Calculated properties

Task: estimate the r2SCAN with HSE06's shift result for Ge25Sb45Te16Se14 glass (at.%) (remark: a learned potential made the glass).
Answer: refractive index at 1550 nm 5.310

Q: What does r2SCAN+rVV10 give for (SiO2)0.802(B2O3)0.198 glass (remark: a learned potential made the glass)?
A: The harmonic heat capacity (100 K) is 0.283 J/(g K), the harmonic heat capacity (150 K) is 0.433 J/(g K), the harmonic heat capacity (200 K) is 0.563 J/(g K), the harmonic heat capacity (250 K) is 0.675 J/(g K), the harmonic heat capacity (300 K) is 0.771 J/(g K) and the harmonic heat capacity (400 K) is 0.923 J/(g K).

Q: What does r2SCAN+rVV10 give for (ZnO)0.539(MgO)0.337(In2O3)0.067(Ga2O3)0.056 glass (remark: a learned potential made the glass)?
A: The electronic dielectric constant is 3.79 and the static dielectric constant is 11.8.

Task: estimate the r2SCAN+rVV10 result for Ge24Sb8Te68 glass (at.%) (remark: a learned potential made the glass; its conductivities tend to be high).
Answer: Cahill-Pohl minimum thermal conductivity at 300 K 0.24 W/(m K), Cahill-Pohl minimum thermal conductivity at high temperature 0.24 W/(m K), longitudinal speed of sound 2.22 km/s and transverse speed of sound 1.20 km/s

Task: estimate the r2SCAN with HSE06's shift result for (B2O3)0.444(Al2O3)0.143(MgO)0.286(SiO2)0.127 glass (remark: a learned potential made the glass).
Answer: theoretical Tauc gap 6.904 eV and refractive index at 633 nm 1.556

Task: estimate the r²SCAN result for amorphous Al90Sc10 oxide (remark: a learned potential made the glass).
Answer: static dielectric constant 9.500

Q: What does r2SCAN+rVV10 give for (SnO2)0.534(ZnO)0.304(ZrO2)0.115(In2O3)0.047 glass (remark: a learned potential made the glass; this method failed its lab check; its conductivities tend to be low)?
A: The Allen-Feldman thermal conductivity (100 K) is 0.455 W/(m K), the Allen-Feldman thermal conductivity (150 K) is 0.610 W/(m K), the Allen-Feldman thermal conductivity (200 K) is 0.717 W/(m K), the Allen-Feldman thermal conductivity (250 K) is 0.792 W/(m K), the Allen-Feldman thermal conductivity (400 K) is 0.908 W/(m K) and the Allen-Feldman thermal conductivity (500 K) is 0.943 W/(m K).

Q: What does HSE06 give for a zirconium atom occupying a silicon site in O66.67Si33.33 glass (avg. over sites) (remark: this method missed its lab check; a learned potential made the glass; HSE06 spreads holes too much in silica)?
A: The vertical level above valence band (charge +1 to 0) is 1.90 eV, the vertical level below conduction band (charge +1 to 0) is 5.59 eV, the vertical level above valence band (charge -1 to 0) is 5.32 eV and the vertical level below conduction band (charge -1 to 0) is 2.18 eV.